Simulation summary

We ran r²SCAN+rVV10 on H/W(100) (single adatom) (remark: the slab's magnetism may be an artefact) and found that its distance to the nearest W atom (at its lowest site) is 1.91 Å, its height above the clean surface's outermost atom (at its lowest site) is 1.43 Å, its Bader charge (at its lowest site) is -0.49 e and its magnitude of its Hirshfeld spin moment (at its lowest site) is 0.00 μB.